PBE predicts that MoSiC₂ (P4̄m2) has a softest optical mode frequency at q = 0 (negative if unstable) of 197.7 1/cm.
WC predicts that PdCuSn2 (Pnnm) has a softest optical mode frequency at q = 0 (negative if unstable) of 45.43 1/cm.
LDA predicts that InGaSb2 (P3m1) has a softest optical mode frequency at q = 0 (negative if unstable) of 28.75 1/cm.
LDA predicts that ordered Si₀.₁₂₅Ge₀.₈₇₅ (P4̄3m) (biaxial ε∥ = -0.8%, (111) plane) has a softest optical mode frequency at q = 0 (negative if unstable) of 76.20 1/cm.